r2SCAN + spin-orbit coupling predicts that fluorite-type PtGa2 (r2SCAN structure) has a specific Sharvin conductance, (001) plane of 0.890 ×10¹⁵ S/m², a specific Sharvin conductance, (110) plane of 0.861 ×10¹⁵ S/m² and a specific Sharvin conductance, (111) plane of 0.908 ×10¹⁵ S/m².

HSE06-D3(BJ)//r2SCAN+rVV10 predicts that the reaction O-H* + MoO2Cl2 → O-MoO2Cl* + HCl at a full inhibitor layer of (dimethylamino)trimethylsilane (bound by SiMe3(NMe2) + H* → SiC3H9* + C2H7N; 3.4 per nm²), less one molecule per cell, on amorphous TiO2 surface with an OH density of 4.1 nm⁻² (1.46 nm² cell) (remark: not checked against measurements; one patch of a glass that a learned potential made) has an apparent barrier (transition state vs. separated reactants) of -0.29 eV, an activation energy from the adsorbed state of 0.67 eV, an ETS(inhibited) − ETS(uninhibited), each at its best site of 0.77 eV, an energy change of reaction from isolated reactants to adsorbed products of -0.73 eV and a reaction energy to the fully separated products, referenced to the separated reactants of -0.51 eV.

ωB97M-V//r2SCAN+rVV10 gives the reaction Hf* + TMEDA(g) → Hf(TMEDA)* (TMEDA = tetramethylethylenediamine) at a top Hf atom (originally bonded to 4 O and 3 Cl) on chlorinated monoclinic HfO2(-111), with 9.2 Cl per nm² (1.31 nm² cell) (remark: not checked against measurements; includes the strain of a crowded layer; may include a rearrangement of the surface) an energy of reaction for ligand uptake of -1.92 eV.

PBEsol + Kubo-Greenwood gives randomly distributed Si_Ti substitutional defects in TiN in Fm-3m (2.9 per 100 lattice sites, or 6% of the Ti sites, atoms at rest, averaged over directions) (remark: not checked against measurements) a residual resistivity ρ0 of 28.5 μΩ-cm and a ρ_res/c (c = defect concentration) of 9.9 μΩ cm per % of sites.

r2SCAN + one-dimensional multiphonon theory with HSE06 coupling gives interstitial Mn in zinc-blende SiGe in F-43m (an ordered alloy, net spin 4 μB at charge +1 and 3 μB at charge 0) (remark: the spin is unsure; the carrier changes its orbital on the way; from an extrapolated curve; near or past the s-wave limit, so it only shows fast capture; such values missed their lab check badly, and real capture can be far faster) an electron capture cross section by direct multiphonon emission at room temperature for the defect in charge state +1 of 2.5e-14 cm².

r2SCAN-D4//ωB97X-D3(BJ) gives the gas-phase ion-pair formation e⁻ + SbH2Et → SbH2⁻ + C2H5⁺ + e⁻ (remark: not checked against measurements) a thermochemical onset at 0 K of 9.03 eV.

r²SCAN predicts that C on As's site next to interstitial H in CuAu-I ordered InGaAs2 in P-4m2 (In and Ga in alternate (001) planes (the real alloy is mostly random), charge 0) (remark: such values missed their lab check; one k-point can split like atoms by about 0.3 eV) has an initial-state contribution to the As 3d XPS binding-energy shift from the pristine crystal, averaged over 2 atoms 3.8 Å from the defect centre of -0.06 eV, an initial-state contribution to the As 3d XPS binding-energy shift from the pristine crystal, averaged over 2 atoms 3.9 Å from the defect centre of 0.21 eV, an initial-state contribution to the As 3d XPS binding-energy shift from the pristine crystal, averaged over 2 atoms 4.1 Å from the defect centre of -0.03 eV, an arsenic 3d initial-state core-level shift (CLS) in binding energy with respect to the pristine crystal, for the one atom with the lower value among 2 inequivalent types 4.2 Å from the center of the defect of -0.14 eV, an initial-state As 3d core-level binding energy shift relative to the pristine crystal for an atom 4.2 Å from the defect center (higher value of 2 inequivalent site types at that distance) of 0.16 eV and an initial-state contribution to the As 3d XPS binding-energy shift from the pristine crystal, averaged over 2 atoms 4.5 Å from the defect centre of -0.13 eV.

r2SCAN+rVV10 predicts that an N atom (bonded to 2 C) of gaseous N,N'-diisopropyl-N'',N''-dimethylguanidine (Hguan) (isolated molecule) has a minimum bond distance r_min(N–C) of 1.28 Å and a longest N–C bond of 1.45 Å.

rev-vdW-DF2//r2SCAN+rVV10 gives MoCl5 adsorbed on a full inhibitor layer of acetylacetone (enol) (bound by Hacac → C5H7O2* + H*; 2.6 per nm²) on bare C54-TiSi2(001) (1.57 nm² cell) (remark: not checked against measurements; the adsorbed precursor is ionized, so this holds only at about one per cell; the slab has a lower form) a molecular adsorption energy, E(surface + molecule) − E(surface) − E(molecule) of -1.80 eV.

rev-vdW-DF2 gives N adlayer on the Si-terminated NbSi2(10-12) surface (1.53 nm² cell) (remark: not checked against measurements; the surface itself rearranges; at best metastable in rev-vdW-DF2) an average formation energy per adsorbate with respect to N2 gas, 12.4 adsorbates/nm² of -0.83 eV.

r²SCAN predicts that an In atom (bonded to 5 O; 3.95 Å from the defect) at interstitial H (charge +1; as a hydroxyl; nearest metals In at 2.4 Å, In at 2.6 Å, Ga at 2.9 Å, In at 3.0 Å and Ga at 3.1 Å) in amorphous-phase InGaZnO4 (remark: such values missed their lab check, which had only other elements; a learned potential made the glass) has a C_Q(¹¹⁵In) of -172 MHz and an electric field gradient asymmetry parameter of 0.73.

GGA-PBEsol gives ZrIrSi in Pnma (r2SCAN structure, axes b < a < c) a Fermi velocity averaged over the Fermi surface of 3.02 ×10⁵ m/s.

RPBE//rev-vdW-DF2 gives the reaction acac* → CH3C(CH)O* + CH3CO* on Ir(111) (acac: acetylacetonate) (remark: not checked against measurements) a reaction energy with each species adsorbed separately of -0.94 eV.

RPBE ΔSCF on r2SCAN+rVV10 geometries predicts that a C atom (in C5MoO5; bonded to O and Mo; one of 5 alike) of reacted Mo(CO)6 (split into C5MoO5 (on Co and Si) and CO (on Co)) on bare CoSi2(111), ending in a Si-Co-Si trilayer (coverage 0.91 per nm²) (remark: its lab check passed, but had no case like this; other products may be lower) has a C 1s binding energy (referenced to the Fermi level, calibrated to one measured line) of 285.86 eV.

HSE06 (partly with r2SCAN force constants) + T-matrix and Boltzmann transport gives tungsten substituting for aluminum in AlAs (charge +1, 2 unpaired electrons, no free-carrier scattering, 1e20 defects/cm³) (remark: the same calculation in r2SCAN missed its lab check on dopants that give free carriers; the defect's scattering is probably a little low; leaves out scattering by the defect's spin or reorientation) a reduction in lattice thermal conductivity at room temperature of 70 % and an added lattice thermal resistivity Δ(1/κL) at room temperature of 23 m K/kW.

a collision-limit estimate on r2SCAN-D4//PBE0-D3(BJ) gives the gas-phase reaction W(C2H4)(CO)5 → W(CO)5 + C2H4 (remark: not checked against measurements) an upper limit of log10 k∞ (k∞ in s⁻¹) at 200 °C of 3.0, an upper limit of log10 k∞ (k∞ in s⁻¹) at 300 °C of 5.6 and an upper limit of log10 k∞ (k∞ in s⁻¹) at 400 °C of 7.4.

rev-vdW-DF2//r2SCAN+rVV10 predicts that the reaction H(g) → H(surface) on H-covered Pd(111) at a coverage of 22.9 H atoms/nm², starting from the clean surface (0.79 nm² cell) (remark: r2SCAN+rVV10 missed its lab check; its electronic state is in doubt; r2SCAN+rVV10's magnetism here may be an artefact) has a mean energy of reaction for building up this coverage from zero of -2.77 eV.

RPBE//rev-vdW-DF2 gives the (111) Ni2Si surface in Pnma (outer planes as cut: Ni/Ni/Si/Si at depths of 0.0/0.2/0.7/0.9 Å, axes: 5.0 × 3.7 × 7.0 Å) (remark: not checked against measurements) a surface formation energy (at mid-range chemical potentials) of 1.71 J/m^2.

HSE06 ΔSCF on r2SCAN+rVV10 geometries predicts that an F atom (bonded to 2 Al of the surface) of reacted XeF2 (split into Xe (with no bond to the surface) and 2 × F (on Al)) on am-Al2O3 with a surface F concentration of 7.2 at./nm² (coverage 0.90 per nm²) (remark: its lab check passed, but had no case like this; one small patch, and a learned potential made the glass; the surface is metastable, as it has a lower form; other products may be lower) has a binding energy Eb of the fluorine 1s level with respect to the vacuum level of the surface without adsorbates (calibrated to one measured line) of 694.90 eV.

transition-state theory on RPBE with PBEsol's prefactor gives a single Mo adatom on Ru(0001) with 0.25 ML Pb substituted into the top layer (remark: not checked against measurements; the adatom is metastable, as it's lower once it enters or rearranges the surface; the added element's arrangement is assumed) a site-to-site jump frequency per path along the easiest direction at 25 °C of 6.1e-18 s⁻¹, a site-to-site jump frequency per path along the easiest direction at 100 °C of 6e-12 s⁻¹, a site-to-site jump frequency per path along the easiest direction at 250 °C of 4e-05 s⁻¹ and a site-to-site jump frequency per path along the easiest direction at 400 °C of 0.25 s⁻¹.

transition-state theory on PBEsol with r2SCAN+rVV10's prefactor gives a single Ru adatom on Cu(100) with 0.25 ML Ag substituted into the top layer (remark: not checked against measurements; the adatom is metastable, as it's lower once it enters or rearranges the surface; the added element's arrangement is assumed; the prefactor is assumed, and may be tenfold off) a rate per path of the adatom exchange mechanism with a surface-layer atom at 25 °C of 1.9e+07 s⁻¹, a rate per path of the adatom exchange mechanism with a surface-layer atom at 100 °C of 2.2e+08 s⁻¹, a rate per path of the adatom exchange mechanism with a surface-layer atom at 250 °C of 3.8e+09 s⁻¹ and a rate per path of the adatom exchange mechanism with a surface-layer atom at 400 °C of 1.8e+10 s⁻¹.

transition-state theory on HSE06-D3(BJ)//r2SCAN+rVV10 predicts that the reaction MoF5* + H2 → MoHF4* + HF on AlN(0001), with NH2 on three in four of the top Al atoms and NH3 on the rest, carrying the product of N-H* + MoF6 → N-MoF5* + HF (1.00 nm² cell, gas at 10 Pa) (remark: not checked against measurements; a lower path may exist; the adsorbed by-product has given its proton to another atom; the polar slab has an unscreened field; the precursor's own reaction is doubtful; the reference surface relaxed to a lower form) has a log10 of the site-normalised net rate (s⁻¹) at 150 °C, parallel reactions not considered of -14.3, a log10 of the site-normalised net rate (s⁻¹) at 250 °C, parallel reactions not considered of -11.2, a log10 of the site-normalised net rate (s⁻¹) at 350 °C, parallel reactions not considered of -9.2 and a log10 of the site-normalised net rate (s⁻¹) at 450 °C, parallel reactions not considered of -7.7.

HSE predicts that V_O near the SiO2/Si(001) interface, model 2 (1.4 Å into the amorphous SiO2 from interface 1, total charge 0, reaction: Si-Si + H2O → Si-OH + H-Si) (remark: one path at one site in one model; not checked against measurements) has a relative energy of the transition state (zero: separated neutral site and H2O gas molecule) of 1.32 eV and an energy change from the isolated neutral site and gaseous H2O to the final state of -0.92 eV.

ωB97M-V//ωB97X-D3(BJ) predicts that dissociative ionization of gaseous RuOI2 into RuOI + I⁺ + 2 e⁻ by electron impact (remark: not checked against measurements; includes a large, rough spin-orbit shift; a ground state's spin is unsure) has a thermochemical onset at 0 K of 12.57 eV.

CCSD(T) with measured sublimation enthalpies and rev-vdW-DF2's formation energy of the solid predicts that the reaction TaI5(g) + 7/3 [AlI3]2(g) + 7 H2(g) → Al3Ta(s) + 5/3 AlI3(g) + 14 HI(g) has a ΔH_rxn(298 K) of 12.76 eV.

HSE06 on r2SCAN geometries gives an O atom (neighbours Zn at 2.02 Å (which has 4 O), Zn at 2.11 Å (3 O), In at 2.21 Å (5 O), In at 2.29 Å (5 O); 2.33 Å from the defect) at an O vacancy (charge +1; the missing O was bonded to 1 In and 3 Zn; nearest metals Zn at 1.7 Å, Zn at 2.3 Å, Zn at 2.4 Å, In at 2.6 Å and Zn at 3.3 Å) in amorphous In-Zn oxide (In:Zn = 1:5) (remark: not checked against measurements; a learned potential made the glass; this form is never the stable one in HSE06) a one-third of the trace of the ¹⁷O hyperfine tensor of -87.0 MHz, a smallest-magnitude ¹⁷O A-tensor principal component of -70.0 MHz, a ¹⁷O hyperfine tensor eigenvalue of second-largest magnitude of -71.0 MHz and a ¹⁷O hyperfine principal value (largest in magnitude) of -120 MHz.

LAK on r2SCAN geometries gives an O atom (bonded to 4 In at 2.15 to 2.23 Å) in amorphous In-Ga-Zn oxide (In:Ga:Zn = 10:1:1) (defect-free, quenched sample 1) (remark: such values missed their lab check; a learned potential made the glass; the sign means little, as η is near 1) a nuclear quadrupole coupling constant C_Q of ¹⁷O of 1.70 MHz.

r²SCAN predicts that nitrogen-doped 4H-SiC (P6_3mc) with [N_C] = 7.6×10²⁰ cm⁻³ (1.56% of that sublattice) (periodic array of neutral dopants, site beside 4 Si (quasi-cubic), at the undoped r2SCAN lattice, site symmetry 3m, no spin-orbit coupling) (remark: the same calculation in HSE06 missed its lab check; another form is close in energy, and other methods may prefer it) has a calculated electron-induced band gap change in the pristine host (jellium model, equal carrier density) of -0.006 eV, a m*e,opt of the undoped host at matched carrier density with jellium compensation of 0.420 m0 and an intraband plasma frequency of the pure host at equal electron doping with a homogeneous neutralizing background of 1.58 eV.

GGA-PBEsol predicts that the Ruddlesden–Popper (RP) compound Sr3Ti2O7 ((001) film clamped to the lattice of SrMoO3, space group Cmc21, the ideal Ruddlesden-Popper cell's axes a ≤ b) (remark: not checked against measurements; functionals give different space groups; the cell is polar, so this may be a frozen ferroelectric's response) has a formal-charge ionic polarization of 13.1 μC/cm2.

ωB97X-D3(BJ) gives gaseous Hf(NMe2)(OH)⁺ (doublet, cation of: (dimethylamido)(hydroxo)hafnium) a Hf–N interatomic distance of 1.943 Å, a Hf–O interatomic distance of 1.854 Å and a N–Hf–O valence angle of 109 degrees.

harmonic transition-state theory on r2SCAN+rVV10//rev-vdW-DF2 gives the elementary step CH2NCC* → CH2* + CCN* on NiSi(111) with mixed Ni/Si termination (remark: the same calculation in rev-vdW-DF2 missed its lab check on barriers) a 200 °C forward rate constant, log10(k/s⁻¹) of -0.8, a 300 °C forward rate constant, log10(k/s⁻¹) of 1.9, a 400 °C forward rate constant, log10(k/s⁻¹) of 3.8 and a log10 of the site-normalized backward rate constant in s⁻¹ at unit coverages, 300 °C of -7.2.

r2SCAN+rVV10 predicts that a C atom (in C8H10O2Ru; bonded to 2 H, C and Ru; one of 2 alike) of the adsorbed product of the step Ru(dmbd)(CO)3 → Ru(dmbd)(CO)2* + CO* (dmbd = 2,3-dimethylbutadiene) on bare W(110) slab (coverage 0.88 per nm²) (remark: the product may have lower forms) has an interatomic distance between bonded C and H atoms of 1.08 Å, a bonded C–C distance of 1.42 Å, an interatomic distance between bonded C and Ru atoms of 2.23 Å and a z coordinate relative to the highest non-hydrogen atom of the slab without adsorbate of 4.0 Å.